Computed values

Q: What does HSE06 on r2SCAN geometries give for an O atom (bonded to 1 In and 2 Ga; 3.30 Å from the defect) at an O vacancy holding two H (charge +2; as one H on metal and a hydroxyl; the missing O was bonded to 2 In and 2 Ga; nearest metals Ga at 1.8 Å, In at 2.0 Å, Ga at 2.4 Å, In at 2.6 Å and In at 3.7 Å) in a-InGaZnO₄ cooled at a rate of 270 × 10¹² K/s (remark: such values missed their lab check; a learned potential made the glass)?
A: The quadrupole coupling C_Q of ¹⁷O is 5.84 MHz.